Task: estimate the DD-r2SCANH with spin-orbit coupling result for Ba2BiNbO6 in C2/m.
Answer: smallest vertical gap relative to the band gap Eg, both from DD-r2SCANH 0.05 eV

Q: What does DD-r2SCANH with spin-orbit coupling give for zircon (ZrSiO4)?
A: The smallest vertical gap relative to the band gap Eg, both from DD-r2SCANH is 0.30 eV.

Task: estimate the DD-r2SCANH with spin-orbit coupling result for ZnGa2GeN4 in I-42m.
Answer: smallest vertical gap relative to the band gap Eg, both from DD-r2SCANH 0.00 eV

Q: What does DD-r2SCANH with spin-orbit coupling give for Li2Ta4O11 in R-3c?
A: The smallest vertical gap relative to the band gap Eg, both from DD-r2SCANH is 0.25 eV.

Q: What does DD-r2SCANH with spin-orbit coupling give for Mg3ZnO4 in Pm-3m?
A: The smallest vertical gap relative to the band gap Eg, both from DD-r2SCANH is 1.10 eV.

Task: estimate the DD-r2SCANH with spin-orbit coupling result for MgSe2O5 in Pbcn.
Answer: smallest vertical gap relative to the band gap Eg, both from DD-r2SCANH 0.00 eV

Q: What does DD-r2SCANH with spin-orbit coupling give for InAl3Te4 in P63mc?
A: The smallest vertical gap relative to the band gap Eg, both from DD-r2SCANH is 0.58 eV.

Q: What does DD-r2SCANH with spin-orbit coupling give for CaBi2Nb2O9 in Cmc21?
A: The smallest vertical gap relative to the band gap Eg, both from DD-r2SCANH is 0.00 eV.